Computed values

* LiNbO2 in P63/mmc, elements: metals: DFT (r2SCAN) energy of the cheapest swap of two unlike atoms 4.99 eV